OsIr2(021) slab [Cmcm]; r²SCAN; E_surf: 2.94 J/m²
Sc17Ti4Ta4C21(001) slab [P-1]; r²SCAN; E_surf: 2.01 J/m²
Li7TlCo8C32O32 [R3m], (01-12) surface, no spin; r²SCAN; E_surf: 0.16 J/m²
NaIrS2(10-12) slab [P-3m1]; r²SCAN; E_surf: 0.79 J/m²